Formula, Symmetry, Case, measured, Functional, Calculated E_gap [eV]
Ga2AlInN2As2, P3m1, 1 + 1 superlattice, -, PBEsol, 0.00
GeBi2Te4, -, "2D sheet, bilayer, 180° twist, Te on top of Te", -, rev-vdW-DF2, 0.00
Bi2S3, -, "2D sheet, two monolayers stacked with a 180° twist, sulfur above bismuth", -, r²SCAN+D3(BJ), 1.15
Hg2Nb3Zr3, No. 155, "SL with (m, n) = (1, 1)", -, LDA, 0.00
Al2SeS, -, "sheet, two layers, parallel, Se over Al", -, HSEsol, 2.39
YLaO3, No. 156, -, -, HSE06@PBE, 5.93
CdI2-type HfSe2, -, -, band gap = 1.1 eV, GW (G₀W₀@PBE), 0.85
InSe, -, "sheet, two layers, parallel, Se over Se", -, r²SCAN, 1.61
SnInAu3Ag3, No. 187, "SL with (m, n) = (1, 1)", -, PBEsol, 0.00
InS, -, 2D sheet, -, LDA, 1.74
CuAu-ordered Ga2AsP, P-4m2, 1 + 1 superlattice, "GaP0.5As0.5 (alloy, F-43m): band gap = 2.05 eV", PBEsol0, 2.12
ordered In0.5Ga0.5S, -, "2D sheet, two monolayers stacked with a 180° twist, sulfur above gallium", -, PBE+D3(BJ), 1.35
GaAlIn2As4, No. 6, "SL with (m, n) = (1, 1)", -, PBEsol, 0.21
Hf2S2TeSe, No. 10, "SL with (m, n) = (2, 2)", -, rev-vdW-DF2, 0.00
L10 FeNi, No. 123, -, -, MS2, 0.00
Nb2LiNaO6, No. 146, "SL with (m, n) = (2, 2)", -, HSE06@PBE, 5.12